First-principles data

V2PdAu5 [I4/mmm] was studied in PBEsol (remark: doubtful: the cell and its end members may not have kept one structure), where its energy of mixing from VPd3 and VAu3 in the Pm-3m structure equals 1.128 meV/atom.